compound  space group  method  formation energy [eV/atom]
HfZn3AlGa2  C2/m  SevenNet-0 (machine-learned potential)  -0.16
Mn2Cr3AlSe8  R-3m  MACE-MPA-0 (machine-learned potential)  -0.59